Within rSCAN, rhodochrosite (MnCO₃) in R3̄c, No. 167 (remark: not the ground state) is found to have a maximum local spin moment of 4.302 Bohr magnetons. When it is measured, the ordered moment is 5 μB (calcite, for Mn). Within AM05, HgMnS2 in Cm is found to have a conduction-band effective mass of 0.18 m_e. Within PET-OMat-S (machine-learned potential), Al₈Mn₄Zr in I4/mmm, No. 139 (at 2 gigapascals) is found to have a mean atomic volume of 14 Å^3/atom. Within PET-OMAD-S (machine-learned potential), InScYN₃ in P3m1, No. 156 is found to have a minimum optical phonon frequency ω_min at the Γ point (imaginary modes negative) of 106.7 cm^-1. Suzuki phase MgLi₆F₈ was studied in PBEsol, where its calculated band gap Eg equals 8.4 eV. ordered Sr₀.₅Ca₀.₅RuO₃ in I4̄2m, No. 121 was studied in LDA (remark: doubtful: it includes the strain energy of another functional's geometry), where its enthalpy of formation equals -2.3 eV per atom. Within LDA, NbScPb₂O₆ in Pmm2, No. 25 is found to have a lattice parameter along the a axis of 3.973 Å, a b lattice parameter of 7.996 Å, a cell parameter along the c axis of 4.158 Å, a ρ of 8.149 g cm⁻³ and a ⟨dNN⟩ of 2.026 Å. In2SeS in Pmn21 (-1.6% biaxial strain in the (001) plane) was studied in PBE+D3, where its directionally averaged hole effective mass (harmonic mean) equals 0.440 m_e. Mo2SSe3 in P-6m2 was studied in HSEsol, where its calculated band gap Eg equals 0.8 eV. GaAuTe₂ in P4/nmm, No. 129 (under biaxial strain of +3% in the (001) plane) was studied in PBE, where its lattice parameter along the a axis equals 4.261 Å, its cell parameter along the c axis equals 11.47 Å, its ρ equals 8.323 g cm⁻³, its ⟨dNN⟩ equals 2.856 Å, its minimum distance from Ga to its nearest neighbors equals 2.859 Å and its longest Ga–X distance (X = first-shell neighbor) equals 3.013 Å. BiRuO3 in R3c (-3.6% biaxial strain in the (0001) plane) was studied in PET-OMAD-S (machine-learned potential), where its E_strained − E_unstrained equals 30.69 meV atom⁻¹ and its average in-plane normal stress (+ tensile, − compressive) equals -10.79 GPa. Within PBE, SbFeO₃ in R3c, No. 161 is found to have a minimum optical phonon frequency ω_min at the Γ point (imaginary modes negative) of 47.71 cm^-1.